Computed values

Cu2 Nd2 O5 (Pbam) by DFT-r2SCAN -> square root of the per-axis mean-square displacement (MSD) of Nd at 298 K 0.075 Å, square root of the per-axis mean-square displacement (MSD) of Cu at 298 K 0.069 Å, square root of the per-axis mean-square displacement (MSD) of O at 298 K 0.091 Å
As1 S2 (P2₁) by r2SCAN+rVV10 -> square root of the per-axis mean-square displacement (MSD) of As at 298 K 0.128 Å, square root of the per-axis mean-square displacement (MSD) of S at 298 K 0.131 Å
BaCuScSe3 (Cmcm) by DFT-r2SCAN -> square root of the per-axis mean-square displacement (MSD) of Ba at 298 K 0.107 Å, square root of the per-axis mean-square displacement (MSD) of Cu at 298 K 0.119 Å, square root of the per-axis mean-square displacement (MSD) of Sc at 298 K 0.096 Å, square root of the per-axis mean-square displacement (MSD) of Se at 298 K 0.092 Å
H5 Mn1 Rb2 (P4/mmm) by DFT-r2SCAN -> square root of the per-axis mean-square displacement (MSD) of Rb at 298 K 0.166 Å, square root of the per-axis mean-square displacement (MSD) of Mn at 298 K 0.121 Å, square root of the per-axis mean-square displacement (MSD) of H at 298 K 0.191 Å
Mg1 Ni4 O8 (R-3m) by r2SCAN+U -> square root of the per-axis mean-square displacement (MSD) of Mg at 298 K 0.073 Å, square root of the per-axis mean-square displacement (MSD) of Ni at 298 K 0.057 Å, square root of the per-axis mean-square displacement (MSD) of O at 298 K 0.067 Å
Ni4 O8 Zn1 (R-3m) by r2SCAN+U -> square root of the per-axis mean-square displacement (MSD) of Zn at 298 K 0.086 Å, square root of the per-axis mean-square displacement (MSD) of Ni at 298 K 0.060 Å, square root of the per-axis mean-square displacement (MSD) of O at 298 K 0.070 Å
ε-FeSi (P213) by DFT-r2SCAN -> square root of the per-axis mean-square displacement (MSD) of Fe at 298 K 0.058 Å, square root of the per-axis mean-square displacement (MSD) of Si at 298 K 0.066 Å
Ir1 O6 Sr1 Te1 (P-31c) by DFT-r2SCAN -> square root of the per-axis mean-square displacement (MSD) of Sr at 298 K 0.087 Å, square root of the per-axis mean-square displacement (MSD) of Ir at 298 K 0.065 Å, square root of the per-axis mean-square displacement (MSD) of Te at 298 K 0.067 Å, square root of the per-axis mean-square displacement (MSD) of O at 298 K 0.091 Å
Ba3 Mo2 O9 (R-3c) by DFT-r2SCAN -> square root of the per-axis mean-square displacement (MSD) of Ba at 298 K 0.108 Å, square root of the per-axis mean-square displacement (MSD) of Mo at 298 K 0.100 Å, square root of the per-axis mean-square displacement (MSD) of O at 298 K 0.115 Å
O8 Pd4 Sr1 (R-3m) by DFT-r2SCAN -> square root of the per-axis mean-square displacement (MSD) of Sr at 298 K 0.102 Å, square root of the per-axis mean-square displacement (MSD) of Pd at 298 K 0.071 Å, square root of the per-axis mean-square displacement (MSD) of O at 298 K 0.084 Å
Ba1 F8 Sr1 Zn2 (I-4) by DFT-r2SCAN -> square root of the per-axis mean-square displacement (MSD) of Ba at 298 K 0.107 Å, square root of the per-axis mean-square displacement (MSD) of Sr at 298 K 0.107 Å, square root of the per-axis mean-square displacement (MSD) of Zn at 298 K 0.120 Å, square root of the per-axis mean-square displacement (MSD) of F at 298 K 0.155 Å
Cs₂KFeF₆ double perovskite by r2SCAN+U -> square root of the per-axis mean-square displacement (MSD) of Cs at 298 K 0.133 Å, square root of the per-axis mean-square displacement (MSD) of K at 298 K 0.109 Å, square root of the per-axis mean-square displacement (MSD) of Fe at 298 K 0.093 Å, square root of the per-axis mean-square displacement (MSD) of F at 298 K 0.150 Å
S1 Se1 Si1 (P2₁/c) by r2SCAN+rVV10 -> square root of the per-axis mean-square displacement (MSD) of Si at 298 K 0.134 Å, square root of the per-axis mean-square displacement (MSD) of Se at 298 K 0.146 Å, square root of the per-axis mean-square displacement (MSD) of S at 298 K 0.149 Å
Ge3 O8 Zn2 (C2/m) by DFT-r2SCAN -> square root of the per-axis mean-square displacement (MSD) of Zn at 298 K 0.077 Å, square root of the per-axis mean-square displacement (MSD) of Ge at 298 K 0.062 Å, square root of the per-axis mean-square displacement (MSD) of O at 298 K 0.072 Å
Ba4 Hf1 Mn3 O12 (R-3m) by r2SCAN+U -> square root of the per-axis mean-square displacement (MSD) of Ba at 298 K 0.079 Å, square root of the per-axis mean-square displacement (MSD) of Mn at 298 K 0.056 Å, square root of the per-axis mean-square displacement (MSD) of Hf at 298 K 0.055 Å, square root of the per-axis mean-square displacement (MSD) of O at 298 K 0.080 Å
Al4 O12 Sb2 Sr1 (I4/m) by DFT-r2SCAN -> square root of the per-axis mean-square displacement (MSD) of Sr at 298 K 0.114 Å, square root of the per-axis mean-square displacement (MSD) of Al at 298 K 0.060 Å, square root of the per-axis mean-square displacement (MSD) of Sb at 298 K 0.052 Å, square root of the per-axis mean-square displacement (MSD) of O at 298 K 0.068 Å
I1 S1 Sm1 (R-3m) by r2SCAN+rVV10 -> square root of the per-axis mean-square displacement (MSD) of Sm at 298 K 0.111 Å, square root of the per-axis mean-square displacement (MSD) of S at 298 K 0.113 Å, square root of the per-axis mean-square displacement (MSD) of I at 298 K 0.130 Å
LiHC2O2 (P-1) by DFT-r2SCAN -> square root of the per-axis mean-square displacement (MSD) of Li at 298 K 0.129 Å, square root of the per-axis mean-square displacement (MSD) of H at 298 K 0.207 Å, square root of the per-axis mean-square displacement (MSD) of C at 298 K 0.111 Å, square root of the per-axis mean-square displacement (MSD) of O at 298 K 0.124 Å
K1 Mg1 P1 (P4/nmm) by DFT-r2SCAN -> square root of the per-axis mean-square displacement (MSD) of K at 298 K 0.137 Å, square root of the per-axis mean-square displacement (MSD) of Mg at 298 K 0.100 Å, square root of the per-axis mean-square displacement (MSD) of P at 298 K 0.096 Å
Cu1 O4 S1 (P2₁/m) by r2SCAN+rVV10 -> square root of the per-axis mean-square displacement (MSD) of Cu at 298 K 0.128 Å, square root of the per-axis mean-square displacement (MSD) of S at 298 K 0.111 Å, square root of the per-axis mean-square displacement (MSD) of O at 298 K 0.132 Å
HoScS3 (Pnma) by DFT-r2SCAN -> square root of the per-axis mean-square displacement (MSD) of Ho at 298 K 0.101 Å, square root of the per-axis mean-square displacement (MSD) of Sc at 298 K 0.087 Å, square root of the per-axis mean-square displacement (MSD) of S at 298 K 0.096 Å
Ga1 O6 Sc3 (R-3) by DFT-r2SCAN -> square root of the per-axis mean-square displacement (MSD) of Sc at 298 K 0.061 Å, square root of the per-axis mean-square displacement (MSD) of Ga at 298 K 0.060 Å, square root of the per-axis mean-square displacement (MSD) of O at 298 K 0.070 Å
CrRhAs (P-62m) by DFT-r2SCAN -> square root of the per-axis mean-square displacement (MSD) of Cr at 298 K 0.086 Å, square root of the per-axis mean-square displacement (MSD) of Rh at 298 K 0.074 Å, square root of the per-axis mean-square displacement (MSD) of As at 298 K 0.072 Å
Fe1 Ge1 Sc1 (P-62m) by DFT-r2SCAN -> square root of the per-axis mean-square displacement (MSD) of Sc at 298 K 0.081 Å, square root of the per-axis mean-square displacement (MSD) of Fe at 298 K 0.077 Å, square root of the per-axis mean-square displacement (MSD) of Ge at 298 K 0.075 Å